Calculated properties

- LuNbO₃ (P6₃/mcm): r²SCAN maximum local magnetic moment 0.24 μ_B, spontaneous magnetization 0.00 T, energy change from FM to the most stable non-FM ordering -32 meV per magnetic atom
- Na₂BeB₂O₅ (P2₁): r²SCAN bulk modulus K 105 GPa
- InZr₂SiN₅ (C2/c): PET-MAD, harmonic, on a structure that the potential relaxed and DFT didn't lowest zone-center optical phonon frequency (MLIP, imaginary shown as negative) 78 cm^-1, maximum phonon frequency at Γ from a machine-learned interatomic potential (no NAC) 917 cm^-1, MLIP-predicted frequency of the softest cell-doubling mode (negative for an unstable mode) 47 cm^-1, frequency of the most unstable phonon mode with a machine-learned interatomic potential (negative, or 0 if all modes are stable) 0 cm^-1, maximum phonon frequency (machine-learning potential) 955 cm^-1, MLIP-predicted mean phonon wavenumber 414 cm^-1
- Zr₃MoN₆ (Pna2₁): r²SCAN volume per atom 13 Å3/atom
- Ni11IrTa6Te12 (Cm): r2SCAN+rVV10 shear modulus of elasticity 29 GPa, E-modulus 74 GPa
- K₃Hg(NO₂)₄(NO₃) (Pnma): r2SCAN+rVV10 bulk modulus K 24 GPa
- Cr₄GaGeC₂ (P6̄m2): r²SCAN volume per atom 12 Å3/atom
- Tm₂Cr₂O₇ (I4₁/a): r2SCAN+U bulk modulus K 219 GPa